4H-SiC, doped with 10^20.7 cm⁻³ Al, grown at 1750 °C with anion share 0.8 | Our DFT code (r2SCAN) | log10 of the holes per cm³ 20.70 | acceptor level 0.160 eV | log10 of the solubility per cm³ 20.20 | supersaturation 0.444 eV
SnSe:Na ([Na] = 10^19.95 cm⁻³, growth temperature 300 °C, anion share 0.98) | VASP (PBEsol with hybrid band edges) | log10 of the holes per cm³ 19.95 | acceptor level 0.00163 eV | log10 of the compensating charge per cm³ 15.88 | supersaturation 0.151 eV